First-principles data

crystal	space group	theory	remark	result
LiCr2O4	Fd-3m	r2SCAN+U	not an altermagnet	spin polarisation of a current along its best direction 0.00 %; largest altermagnetic splitting 0.00 eV; mean altermagnetic splitting 0.000 eV
LiRh2Ga	Fm-3m	GGA-PBEsol	-	bulk modulus 173 GPa
TiRu2O7	Pnma	r2SCAN+rVV10	-	density 5.72 g/cm³; energy above competing phases 20 meV/atom; cohesive energy 5.57 eV/atom
Cs3Cd2VS6	C2/c	r2SCAN+rVV10	-	shear modulus 7 GPa; Young's modulus 18 GPa